First-principles data

Crystal	Symmetry	Functional	Mean atomic volume [Å3/atom]
La2Ga2Te	R-3m, rhombohedral	r2SCAN+rVV10	28
LaAsS3	P21/m, monoclinic	r2SCANh	24
YHS	P63/mmc, hexagonal	r2SCANh	15
LiMgHfB6	P-6m2, hexagonal	r2SCAN	9
SnSbSe	P3m1, trigonal	r2SCAN+rVV10	29
Ca2Ti3O8	C2/m	PBE0	12
CdTe3	I4/mcm	r2SCAN+rVV10	31
HfGeS4	Pnma	HSEsol	28
GeSi3C4	P-4m2, tetragonal	r2SCAN	11
RuBr2	P-3m1, trigonal	rev-vdW-DF2	23
CdZnGe2As4	I-4, tetragonal	r2SCAN+rVV10	24
Tl4CdNb2O8	P-4, tetragonal	HSE06	25